{"formula": "BaCaZnP2 (barium calcium zinc phosphide)", "sg": "Cmc2_1", "xc": "r²SCAN and r²SCAN+rVV10", "remark": "signs depend on the cell's orientation", "bare electronic contribution to r33 [pm/V]": 1.43, "bare electronic contribution to r13 [pm/V]": -0.04, "bare electronic contribution to r51 [pm/V]": -0.04, "bare electronic contribution to r42 [pm/V]": 0.30, "bare electronic contribution to r23 [pm/V]": 0.29}
{"formula": "LaMg4Ga3 intermetallic", "sg": "P4/mmm", "xc": "r2SCAN", "ω_p (E ∥ a) [eV]": 4.8, "Drude plasma energy ħω_p in the c direction [eV]": 3.5}
{"formula": "Y4OsBr4 (yttrium osmium bromide)", "sg": "C2/c", "xc": "r²SCAN and r²SCAN+rVV10", "clamped-ion dielectric permittivity ε(∞)": 7.67, "ε_0 − ε_∞": 5.68, "refraction index": 2.77, "Δn": 0.528, "optical reflectivity at photon energies below E_g": 0.220, "high-frequency polarizability α_∞ [Å³ per formula unit]": 42.0}
{"formula": "NaO3P", "sg": "P-1", "xc": "r2SCAN", "root-mean-square displacement of Na along one axis at 298 K [angstrom]": 0.118, "root-mean-square displacement of P along one axis at 298 K [angstrom]": 0.086, "root-mean-square displacement of O along one axis at 298 K [angstrom]": 0.115}
{"formula": "Ba2NbWN5 (barium niobium tungsten nitride)", "sg": "Cmc2_1", "case": "T = 300 K", "xc": "r2SCAN", "median heat-carrier MFP [nm]": 20, "median group velocity of heat-carrying phonons [km s⁻¹]": 2.1, "median relaxation time τ of the heat carriers [ps]": 8.5}
{"formula": "Li3RhH4", "sg": "Cmcm", "xc": "r²SCAN + spin-orbit coupling", "remark": "The undoped crystal's own electrons and holes change the coefficient by 10 μV/K or more up to 10¹⁹ per cm³ at 600 K and up to 10²⁰ at 900 K, and the second set's often at heavier doping and lower temperature too. Those values, of which some even have their sign reversed, hang on the gap, and on giving electrons and holes the same relaxation time. r2SCAN usually makes a gap too narrow. HSE06 gives these bands a gap of 1.00 eV", "equilibrium electron-hole pair density of the undoped crystal at 300 K [cm⁻³]": 2.8e+15, "equilibrium electron-hole pair density of the undoped crystal at 600 K [cm⁻³]": 1.2e+18, "equilibrium electron-hole pair density of the undoped crystal at 900 K [cm⁻³]": 1.2e+19}
{"formula": "monoclinic InSe", "sg": "C2/m", "xc": "r²SCAN + spin-orbit coupling", "undoped Seebeck coefficient along the best-conducting direction at 600 K [μV K⁻¹]": -192, "undoped Seebeck coefficient along the best-conducting direction at 900 K [μV K⁻¹]": -183, "thermopower S at 600 K (undoped, direction of second-highest electrical conductivity) [μV K⁻¹]": -116, "thermopower S at 900 K (undoped, direction of second-highest electrical conductivity) [μV K⁻¹]": -115, "thermopower S at 600 K (undoped, direction of third-highest electrical conductivity) [μV K⁻¹]": -276, "thermopower S at 900 K (undoped, direction of third-highest electrical conductivity) [μV K⁻¹]": -285}
{"formula": "Ag2Cu2O3 (silver copper oxide)", "sg": "I4_1/amd", "case": "T = 600 K", "xc": "r2SCAN", "median heat-carrier MFP [nm]": 4.2, "median group velocity of heat-carrying phonons [km s⁻¹]": 2.0, "median relaxation time τ of the heat carriers [ps]": 1.6}
{"formula": "chalcopyrite As2MgSi", "xc": "r2SCAN", "rms thermal displacement of Mg atoms parallel to c at 298 K [angstrom]": 0.126, "rms displacement of Mg perpendicular to c at 298 K [angstrom]": 0.108, "rms thermal displacement of Si atoms parallel to c at 298 K [angstrom]": 0.088, "rms displacement of Si perpendicular to c at 298 K [angstrom]": 0.090, "rms thermal displacement of As atoms parallel to c at 298 K [angstrom]": 0.100, "rms displacement of As perpendicular to c at 298 K [angstrom]": 0.091}
{"formula": "Ca3Ti2O7 (calcium titanium oxide)", "sg": "I4/mmm", "case": "conduction electrons", "xc": "HSE06 + spin-orbit coupling", "thermopower at 300 K for a doping level of 1e+18 cm⁻³ [μV K⁻¹]": -509, "thermopower at 300 K for a doping level of 1e+19 cm⁻³ [μV K⁻¹]": -312, "thermopower at 300 K for a doping level of 1e+20 cm⁻³ [μV K⁻¹]": -132, "thermopower at 300 K for a doping level of 1e+21 cm⁻³ [μV K⁻¹]": -26}
{"formula": "ordered AgCd0.5Zn1.5GaS4", "sg": "P1", "xc": "r2SCAN", "rate of change of band-gap energy with temperature at 300 K [meV/K]": -0.42, "energy gap shift due to zero-point motion [meV]": -118, "band gap renormalization at 300 K [meV]": -195, "ΔE_g (0 K → 300 K) [meV]": -77, "⟨ε_∞⟩": 5.70}
{"formula": "CuFe2Rh3S8 (copper iron rhodium sulfide)", "sg": "R3m", "case": "T = 600 K", "xc": "r2SCAN", "lattice component of thermal conductivity (κ_l) [W/(m K)]": 4.5, "κ_lat without phonon-isotope scattering [W/(m K)]": 4.5, "κ_lat (grain size 100 nm) [W/(m K)]": 2.7, "lattice thermal diffusivity (D_lat) [mm²/s]": 1.9, "C_V [MJ/(m³ K)]": 2.35, "C_v-weighted anharmonic phonon linewidth as % of frequency": 2.2}